First-principles data

r²SCANh run on ordered Ba0.8Sr0.2O [R-3m] finished: total magnetic moment per atom = 0.00 μB per atom
r²SCAN run on GaSr2GeN [P2_1/m] finished: crystallographic density Dx = 4.71 g cm⁻³, decomposition energy (negative if stable) = -57 meV/atom, cohesive energy = 3.83 eV atom⁻¹
r²SCAN+U run on V4CaO6 [C2/c] finished: maximum atomic magnetic moment μ_max = 2.00 μB, magnetisation μ0M = 0.00 T, lowest energy among non-FM spin configurations, referenced to FM = -141 meV per magnetic atom
r²SCAN run on ordered Ta0.5Nb0.5O2 [C2/m] finished: crystallographic density Dx = 6.90 g cm⁻³, decomposition energy (negative if stable) = 58 meV/atom, cohesive energy = 7.11 eV atom⁻¹
r²SCAN run on TiCoPt2 [P4/mmm] finished: E_f = -0.76 eV atom⁻¹
r²SCAN run on huntite-type YGa3B4O12 finished: κ_lat along the a axis at 300 K from the phonon Boltzmann equation in r2SCAN = 4.08 W m⁻¹ K⁻¹, κL along b at 300 K (r2SCAN, phonon BTE) = 4.08 W m⁻¹ K⁻¹, c-axis lattice thermal conductivity at 300 K from the Boltzmann transport equation with r2SCAN = 5.30 W m⁻¹ K⁻¹, MFP below which phonons contribute 50% of κ_lat at 300 K (r²SCAN, BTE) = 9.5 nm, average lattice thermal conductivity κL at 300 K without isotope scattering (Boltzmann transport equation, r2SCAN) = 4.54 W m⁻¹ K⁻¹, proportion of heat-carrying phonon scattering due to four-phonon interactions in an r2SCAN BTE calculation at 300 K = 15.0 %
r²SCAN+U run on MnCrTiP3O12 [R3c] finished: shear modulus = 67 GPa, modulus of elasticity in tension = 175 GPa
r²SCAN run on Sc2Se2S [C2/m] finished: κ_lat along the a axis at 300 K from the phonon Boltzmann equation in r2SCAN = 4.50 W m⁻¹ K⁻¹, κL along b at 300 K (r2SCAN, phonon BTE) = 4.38 W m⁻¹ K⁻¹, c-axis lattice thermal conductivity at 300 K from the Boltzmann transport equation with r2SCAN = 3.91 W m⁻¹ K⁻¹, MFP below which phonons contribute 50% of κ_lat at 300 K (r²SCAN, BTE) = 32.6 nm, average lattice thermal conductivity κL at 300 K without isotope scattering (Boltzmann transport equation, r2SCAN) = 4.33 W m⁻¹ K⁻¹, proportion of heat-carrying phonon scattering due to four-phonon interactions in an r2SCAN BTE calculation at 300 K = 4.6 %